the silicon dimer with bridging oxygen, capped with fluorine on the left and CN on the right was studied in VASP (PBE, half hole), where its core-level shift (CLS) of N 1s equals -1.04 eV, its 2p core-level shift (CLS) of the left silicon atom equals 1.74 eV and its Si 2p binding energy shift of the right atom equals 1.45 eV. Within VASP (PBE, half hole), Cl–Si–Si–NH2 dimers at −1% strain is found to have a core-level shift (CLS) of N 1s of -0.28 eV.